According to HSE06+D3, ordered HfS$_{1.5}$Se$_{0.5}$ (space group Pm) (-0.75% biaxial strain parallel to (100)) has a volume of 23 A^3/atom.
According to r2SCAN meta-GGA, BiAlPAs (space group P$\bar{4}$m2) has a volume of 27 A^3/atom.
According to HISS, hafnium niobium indium carbide (HfNbInC) (space group P$\bar{3}$m1) has a volume of 16 A^3/atom.
At the HSE03 level, scandium cobalt iridium boride (ScCoIr$_{2}$B$_{2}$) (space group Cccm) (+2% biaxial strain parallel to (010)) shows a volume of 12 A^3/atom.